Simulation summary

- FeNi3I4Br4, sheet: LDA (remark: doubtful: it includes the strain energy of another functional's geometry) E$_{mix}$ (reference: NiIBr and FeIBr sheets of the same type) 4.199 meV/atom